According to DFT (r2SCAN), an O atom (bonded to 2 In and 2 Ga; 2.52 Å from the defect) at interstitial H (charge +1; as a hydroxyl; nearest metals Ga at 2.4 Å, In at 2.6 Å, In at 2.8 Å, Zn at 2.9 Å and Ga at 3.1 Å) in a-InGaZnO4 obtained at a quenching rate of 270 K ps⁻¹ (remark: not checked against measurements; a learned potential made the glass; without the cell's charged background, about 0.2 eV higher per unit of positive charge; with the core hole its sign may differ) has an initial-state O 1s binding-energy shift (relative to its element's mean in the defect-free film) of 0.14 eV and an initial-state O 1s binding-energy shift (relative to the same atom without the defect) of 0.11 eV.